crystal, space group, case, functional, remark, result
YSc3O6, Pmn21, -, MACE-MPA-0 (machine-learned potential), -, formation energy -3.50 eV per atom
Cd2Si2PAs3, C2, "substitutional Ge impurity at the P site, 1 in 4", TASK, -, calculated widest gap near the Fermi level 1.230 eV; calculated gap between filled and empty levels 0.322 eV
"silver(II,III) oxide", -, "(010)-oriented slab, about 9 Å thick, with S for the outermost O", BLYP, -, work function 5.51 eV
Hf2NiCu3Ga2, P3m1, -, HSE06 hybrid DFT, -, density of states within about 0.4 eV of the Fermi level 0.316 states/eV per atom
(010)-oriented CuBSSe surface, Cc, 14.4 Å film, BEEF-vdW, doubtful: it includes the strain energy of another functional's geometry, surface energy 0.27 J/m²
(10-11)-oriented V7Co6 surface, R-3m, 8.0 Å film, DFT-LDA, -, work function 4.65 eV
Ni2Ga2Al, -, "(11-20)-oriented slab, about 8 Å thick (on the ordered crystal's own axes)", HISS, -, work function 4.86 eV
(110)-oriented ZrPdAg surface, I4mm, 7.4 Å film, r2SCAN+SOC, -, density of states within about 0.2 eV of the Fermi level 0.651 states/eV per atom
Sc4SSe5, C2/m, "neutral S antisite on the Se site (site 1 of 3), 30-atom cell, from the pure elements", MS0, doubtful: it includes the strain energy of another functional's geometry, formation energy -0.43 eV
V2NiPt3Si6, Fmm2, -, DFT (PBEsol), -, volume 15.3 Å³ per atom
Ti4RhAg, -, "(110)-oriented slab, about 8 Å thick", HISS, "doubtful: the cells may be in different spin or electronic states, so their differences needn't come from the stated change", density of states within about 0.2 eV of the Fermi level 0.629 states/eV per atom
V3W5, P4/mmm, "(110) surface, 6.5 Å film", r2SCAN meta-GGA, -, surface energy 3.43 J/m²